{"formula": "InAl2C", "sg": "R-3m", "xc": "MACE-MPA-0 (machine-learned potential)", "C44 [GPa]": 3.02, "ν (Hill average)": 0.359}
{"formula": "LaIrPtSi2", "sg": "P4/nmm", "xc": "DFT (r2SCAN)", "volume per atom [A^3/atom]": 17.9}